{"compound": "amorphous InGaZnO4 of low density (5.24 g/cm³)", "system": "O atom (neighbours Ga at 1.90 Å (which has 4 O), Ga at 1.90 Å (5 O), Zn at 2.03 Å (5 O), Zn at 2.23 Å (4 O); 3.82 Å from the defect) at an O vacancy holding two H (charge 0; as two H on metals; the missing O was bonded to 2 In and 2 Zn; nearest metals In at 1.9 Å, In at 2.2 Å, Zn at 2.3 Å, Zn at 2.3 Å and Ga at 3.4 Å)", "method": "HSE06 ΔSCF on r2SCAN geometries", "remark": "not checked against measurements; a learned potential made the glass", "core-level O 1s binding-energy shift (relative to its element's mean in the defect-free film) [eV]": 0.44}